Computed values

gaseous GaMe2(OiPr) (name: isopropoxodimethylgallium) was studied in binary-encounter-Bethe (BEB) theory on Hartree-Fock orbitals with an ωB97M-V threshold (remark: not checked against measurements), where its 10 eV total electron ionisation (EI) cross-section equals 0.0698 Å², its 12 eV total electron ionisation (EI) cross-section equals 0.455 Å², its 15 eV total electron ionisation (EI) cross-section equals 1.69 Å², its 20 eV total electron ionisation (EI) cross-section equals 5.70 Å², its 30 eV total electron ionisation (EI) cross-section equals 11.6 Å² and its 50 eV total electron ionisation (EI) cross-section equals 16.8 Å².

gaseous MoO2(NH2) (name: amidodioxomolybdenum) was studied in binary-encounter-Bethe (BEB) theory on Hartree-Fock orbitals with an ωB97M-V threshold (remark: not checked against measurements; Hartree-Fock's electronic state may differ from DFT's), where its 10 eV total electron ionisation (EI) cross-section equals 0.0771 Å², its 12 eV total electron ionisation (EI) cross-section equals 0.243 Å², its 15 eV total electron ionisation (EI) cross-section equals 0.844 Å², its 20 eV total electron ionisation (EI) cross-section equals 2.56 Å², its 30 eV total electron ionisation (EI) cross-section equals 5.32 Å² and its 50 eV total electron ionisation (EI) cross-section equals 7.88 Å².

Within binary-encounter-Bethe (BEB) theory on Hartree-Fock orbitals with an ωB97M-V threshold, gaseous NbH3 (name: niobium trihydride) (remark: not checked against measurements; Hartree-Fock's electronic state may differ from DFT's; a structure keeps a stray imaginary mode) is found to have a 10 eV total electron ionisation (EI) cross-section of 0.274 Å², a 12 eV total electron ionisation (EI) cross-section of 0.804 Å², a 15 eV total electron ionisation (EI) cross-section of 2.31 Å², a 20 eV total electron ionisation (EI) cross-section of 4.23 Å², a 30 eV total electron ionisation (EI) cross-section of 6.24 Å² and a 50 eV total electron ionisation (EI) cross-section of 7.27 Å².

gaseous InCl(OEt) (name: chloro(ethoxo)indium) was studied in binary-encounter-Bethe (BEB) theory on Hartree-Fock orbitals with an ωB97M-V threshold (remark: not checked against measurements), where its 10 eV total electron ionisation (EI) cross-section equals 0.153 Å², its 12 eV total electron ionisation (EI) cross-section equals 0.422 Å², its 15 eV total electron ionisation (EI) cross-section equals 1.82 Å², its 20 eV total electron ionisation (EI) cross-section equals 4.75 Å², its 30 eV total electron ionisation (EI) cross-section equals 8.86 Å² and its 50 eV total electron ionisation (EI) cross-section equals 12.6 Å².

Within binary-encounter-Bethe (BEB) theory on Hartree-Fock orbitals with an ωB97M-V threshold, gaseous GaCl2(Me-amd) (name: dichloro(N,N'-dimethylacetamidinato)gallium) (remark: not checked against measurements) is found to have a 10 eV total electron ionisation (EI) cross-section of 0.218 Å², a 12 eV total electron ionisation (EI) cross-section of 0.626 Å², a 15 eV total electron ionisation (EI) cross-section of 2.68 Å², a 20 eV total electron ionisation (EI) cross-section of 7.24 Å², a 30 eV total electron ionisation (EI) cross-section of 14.2 Å² and a 50 eV total electron ionisation (EI) cross-section of 20.3 Å².

gaseous Ta(allyl)Cl4 (name: (allyl)tetrachlorotantalum) was studied in binary-encounter-Bethe (BEB) theory on Hartree-Fock orbitals with an ωB97M-V threshold (remark: not checked against measurements; Hartree-Fock's electronic state may differ from DFT's), where its 10 eV total electron ionisation (EI) cross-section equals 0.0886 Å², its 12 eV total electron ionisation (EI) cross-section equals 0.415 Å², its 15 eV total electron ionisation (EI) cross-section equals 2.43 Å², its 20 eV total electron ionisation (EI) cross-section equals 7.80 Å², its 30 eV total electron ionisation (EI) cross-section equals 15.2 Å² and its 50 eV total electron ionisation (EI) cross-section equals 21.3 Å².

gaseous TiCl3(NEt2) (name: trichloro(diethylamido)titanium) was studied in binary-encounter-Bethe (BEB) theory on Hartree-Fock orbitals with an ωB97M-V threshold (remark: not checked against measurements; Hartree-Fock's electronic state may differ from DFT's), where its 10 eV total electron ionisation (EI) cross-section equals 0.0990 Å², its 12 eV total electron ionisation (EI) cross-section equals 0.371 Å², its 15 eV total electron ionisation (EI) cross-section equals 2.18 Å², its 20 eV total electron ionisation (EI) cross-section equals 7.62 Å², its 30 eV total electron ionisation (EI) cross-section equals 15.5 Å² and its 50 eV total electron ionisation (EI) cross-section equals 22.3 Å².

gaseous Al(NH2)3 (name: triamidoaluminium) was studied in binary-encounter-Bethe (BEB) theory on Hartree-Fock orbitals with an ωB97M-V threshold (remark: not checked against measurements), where its 10 eV total electron ionisation (EI) cross-section equals 0.195 Å², its 12 eV total electron ionisation (EI) cross-section equals 0.839 Å², its 15 eV total electron ionisation (EI) cross-section equals 1.96 Å², its 20 eV total electron ionisation (EI) cross-section equals 4.20 Å², its 30 eV total electron ionisation (EI) cross-section equals 7.45 Å² and its 50 eV total electron ionisation (EI) cross-section equals 10.2 Å².